Task: estimate the PET-OMAD-S (machine-learned potential) result for Mo6IrAu (Pm-3) (+3% biaxial strain in the (110) plane).
Answer: strain energy 29.04 meV per atom and average of the two in-plane principal stresses (tension taken as positive) 9.898 GPa

Q: What does rev-vdW-DF2 give for SnGe (R3̄m) (remark: doubtful)?
A: The mean magnitude of the group velocity on the Fermi surface is 7.032 10⁵ m/s.

Task: estimate the DFT-PBE result for AlIn₂Sc₂N₅ (I4mm) (remark: doubtful: the gap is so narrow that the bands may be inverted).
Answer: directionally averaged hole effective mass (harmonic mean) 0.639 m₀

Task: estimate the PET-OMat-S (machine-learned potential) result for Bi₂Zn₃Pt₃ (Pmm2) (remark: without LO-TO splitting).
Answer: highest Γ-point phonon frequency 177 cm⁻¹